* gas-phase dissociative ionization e⁻ + InMe(AsH3) → InMe⁺ + AsH3 + 2 e⁻: CCSD(T)//ωB97X-D3(BJ) (remark: not checked against measurements) 0 K thermochemical limit for the reaction 7.52 eV
* Re(0001) with 1.0 F/nm² on the terrace, etch step *ReF4 + *F → ReF5(g) (the Re is an adatom, and takes F from the terrace), 1.05 nm^2 surface supercell: rev-vdW-DF2//r2SCAN+rVV10 (remark: not checked against measurements; the open-shell product is less sure) ΔE_rxn including desorption of the products 3.72 eV, product desorption energy 3.16 eV, desorption energy of the gaseous product relative to its most stable adsorbed state found 3.48 eV
* amorphous In-Ga-Zn oxide (In:Ga:Zn = 3:1:2), In atom (bonded to 5 O and 1 H; to 6 O without the defect; 2.29 Å from the defect) at an O vacancy holding one H (charge +1; as H on metal; the missing O was bonded to 2 In and 1 Ga; nearest metals In at 2.0 Å, In at 2.4 Å, Ga at 2.4 Å, Ga at 3.2 Å and Zn at 3.5 Å): r²SCAN (remark: not checked against measurements; a learned potential made the glass; without the cell's charged background, about 0.2 eV higher per unit of positive charge; with the core hole its sign may differ) initial-state contribution to the In 1s binding energy shift from the average over In atoms in the defect-free film 0.37 eV, change in the atom's initial-state In 1s binding energy on introducing the defect 0.27 eV
* amorphous Al2O3 with 7.2 OH per nm², I atom (bonded to Hf, and to Al of the surface) of intact adsorbed HfI4, coverage 0.90 per nm²: PBEsol ΔSCF on r2SCAN+rVV10 geometries (remark: its lab check passed, but had no case like this; one small patch, and a learned potential made the glass; the surface is metastable, as it has a lower form; a bond of the surface opens) BE(I 3d5/2) relative to E_vac of the surface prior to adsorption (single-line experimental calibration) 624.01 eV
* α-quartz silicon(IV) oxide (space group P3221, trigonal), iridium substituting for silicon (Ir_Si), overall spin moment 2 μB when the defect charge is +1, 3 μB when it is 0, metastable arrangement when it is +1: DD-r2SCAN (0/+) donor level above the valence band 2.86 eV, (0/+) donor level below the conduction band 7.72 eV
* single ruthenium adatom on Cu(100) whose surface layer is a quarter Mg: r2SCAN+rVV10 (remark: the added element's arrangement is assumed) dTS(ad–Cu), shortest, lowest-barrier hop 2.30 angstrom, elevation above the unadsorbed surface's outermost atom at the activated state of the easiest hop 1.52 angstrom, Bader charge in the transition state (TS) of the easiest hop -0.52 e, magnitude of the Hirshfeld atomic spin population N↑ − N↓ of the adatom at the easiest hop's saddle point 2.52 μB
* the gas-phase dissociative ionization e⁻ + CrI2 → CrI⁺ + I + 2 e⁻: B2GP-PLYP-D3(BJ)//ωB97X-D3(BJ) (remark: not checked against measurements; includes a large, rough spin-orbit shift) 0 K thermochemical limit for the reaction 10.41 eV
* amorphous InGaZnO4, O atom (bonded to 1 In and 2 Ga; 3.11 Å from the defect) (the higher in coupling of 2 such) at an O vacancy holding one H (charge -1; as H on metal; the missing O was bonded to 3 In and 1 Zn; nearest metals Zn at 1.6 Å, In at 1.9 Å, In at 2.4 Å, In at 2.4 Å and Ga at 3.5 Å): LAK on r2SCAN geometries (remark: such values missed their lab check; a learned potential made the glass; metals trap two of the electrons, and in HSE06 such forms are almost never as stable as charge +1) C_Q(¹⁷O) 4.75 MHz
* Pca2_1 ZrO2:(Al,Ge) with 6.25% Al and 3.12% Ge on the cation sublattice and 1.56% charge-compensating V_O on the O sublattice, stress-free, one Zr29Al2GeO63 SQS, monodomain, 1 = long axis, 3 = polarization direction with fluorite as the nonpolar reference: HSE (remark: not checked against measurements; the polar phase is strongly distorted) e33 -1.22 C/m2, e31 -1.48 C/m2, e32 -1.70 C/m2, e15 -0.22 C/m2, e24 0.94 C/m2
* cubic gallium monophosphide, vacant gallium site (Va_Ga), charge -1, spin 1, about C3v symmetry, nucleus: Ga with 4 P at 2.36 to 2.39 Å, 2.36 Å from the atom with the most spin, mean of 6 alike: PBEsol on HSE06 geometries local spin population from Voronoi analysis 0.019 electrons
* dissociation of adsorbed OH into H* and O* on Rh(111) at an O precoverage of 9.9 nm⁻², cell cross-section 1.01 nm^2: r2SCAN+rVV10//rev-vdW-DF2 (remark: the same calculation in rev-vdW-DF2 missed its lab check on clean surfaces' barriers; the layer rearranges into a higher form than its reference, and a lower one may exist; the search may have missed a lower arrangement of the layer; the products may have a lower form, or attract; the slab's lower magnetic state isn't used) transition-state energy relative to the separately adsorbed products 0.70 eV
* gaseous Ru(PMe3), name: (trimethylphosphine)ruthenium: ωB97M-V//ωB97X-D3(BJ) (remark: not checked against measurements; spin-contaminated) VEA 0.14 eV, first VDE of the corresponding monoanion 0.29 eV